Task: estimate the rev-vdW-DF2 result for CH2 adsorbed on the Ru(10-15) surface.
Answer: Bader charge on the adsorbate (net) -0.45 e, work function shift on adsorption at 1 adsorbate per 1.35 nm² -0.12 eV and ω_max of the adsorbate (harmonic) 2957 cm^-1